Simulation summary

a-InGaZnO4 model prepared by cooling at 3 K/ps, Zn atom (bonded to 4 O; to 5 O without the defect; 2.52 Å from the defect) at an O vacancy (charge 0; the missing O was bonded to 1 In, 1 Ga and 2 Zn; nearest metals Ga at 1.6 Å, Zn at 1.9 Å, Zn at 2.5 Å, In at 2.5 Å and Ga at 3.5 Å) | DFT (r2SCAN) (remark: such values missed their lab check; a learned potential made the glass) | quadrupole coupling C_Q of ⁶⁷Zn: -30.4 MHz | field-gradient asymmetry η: 0.72